Simulation summary

GaInZn2Ag4 (Cmmm), +1.5% uniaxial strain along [001] / PET-MAD-S 1.6 (machine-learned potential) / lowest zone-center optical phonon frequency (negative if imaginary): 26.12 1/cm